Computed values

compound & space group & system & theory & remark & surface energy [J/m2] & measured \\
\hline
Ta & Im-3m & (111) surface, 7.6 Å film & PET-OMat-S (machine-learned potential) & - & 2.54 & Ta (bcc, Im-3m): mean surface energy 2.8 J/m² \\
yttrium orthoniobate (YNbO$_{4}$) & P2$_{1}$ & (001) facet, 15.8 Å thin film & DFT (PBE) & doubtful: it includes the strain energy of another functional's geometry & 1.68 & - \\